Calculated properties

crystal & space group & case & theory & remark & electron affinity [eV] \\
\hline
SrLaCuSe$_3$ & P2$_1$/m, #11 & (0 1 0) surface, thickness t = 10.3 Å & PBEsol & - & 3.7 \\
InAl2N3 & Imm2 & (010) surface, 14.6 Å film & r2SCAN & - & 4.1 \\
Ba$_2$Si & Pnma, #62 & (0 0 1) surface, thickness t = 14.9 Å & WC & - & 1.9 \\
ZrS$_2$Br$_2$ & P-1, #2 & two-dimensional crystal, 2-layer slab & rev-vdW-DF2 & - & 4.8 \\
PoBiBr & P3m1, #156 & two-dimensional crystal, 2-layer slab & rVV10 & doubtful & 4.0 \\
Au$_2$BrI & P4$_2$cm, #101 & two-dimensional crystal, 2-layer slab & optB88-vdW & doubtful & 3.4 \\
SrLaAgSTe$_2$ & Cmcm, #63 & (0 1 0) surface, thickness t = 14.4 Å & r²SCAN+D3(BJ)-ATM & - & 2.4 \\
TlHCl$_2$ & P2$_1$/m, #11 & two-dimensional crystal, 1-layer slab & HSE06 & - & 3.1 \\
lithium aluminum selenide & Pna2$_{1}$ & (010) face, 16.5 Å thin film & MGGAC & - & 2.8 \\
PtSnS & Pca21 & (100) surface, 12.2 Å film & PBEsol & - & 4.7 \\
RbAgH$_2$Br$_4$ & I222, #23 & (0 1 0) surface, thickness t = 4.0 Å & LDA & - & 2.3 \\
In$_2$Ga$_4$As$_3$Sb$_3$ & P31m, #157 & (10-10) surface, thickness t = 6.4 Å & r2SCAN & - & 4.4 \\
KCuTe & P-6m2, #187 & (11-20) surface, thickness t = 11.0 Å & LDA & - & 3.0 \\
ZnSnPSb & Cc, #9 & (0 1 0) surface, thickness t = 8.4 Å & PBEsol & - & 4.4 \\
LiYS$_2$ & I4$_1$/amd, #141 & (1 0 0) surface, thickness t = 10.8 Å & HSE06 & - & 2.9 \\
Pb$_5$CdS$_6$ & C2/m, #12 & (0 1 0) surface, thickness t = 18.5 Å & HSE06 & - & 3.6 \\
NaAgCdSe$_2$ & P3m1, #156 & (11-20) surface, thickness t = 4.3 Å & HSE06 & - & 2.5 \\
Pb$_4$SSe$_2$Te & R3m, #160 & (11-20) surface, thickness t = 10.8 Å & HSE06 & - & 3.7 \\
CdHgSSe & Pmn2$_1$, #31 & (1 0 0) surface, thickness t = 6.3 Å & BEEF-vdW & - & 4.6 \\
Pb$_3$SnSe$_3$Te & P4mm, #99 & (1 1 0) surface, thickness t = 9.4 Å & r2SCAN & - & 3.7 \\
Cd$_2$STe & Pmn2$_1$, #31 & (1 0 0) surface, thickness t = 13.1 Å & r²SCAN+D3(BJ) & - & 4.0 \\
YTaO$_4$ & Pmn2$_1$, #31 & (1 1 0) surface, thickness t = 9.7 Å & r2SCAN & doubtful: the cells may differ in a second way, such as a distortion that only some of them made, so their differences needn't come from the stated change & 2.4 \\
Al$_2$PSb & R3m, #160 & (11-20) surface, thickness t = 6.2 Å & r2SCAN & - & 4.9 \\
Be$_2$HgZnSe$_4$ & Cm, #8 & (0 1 0) surface, thickness t = 9.7 Å & PBEsol+D3(BJ) & - & 4.0 \\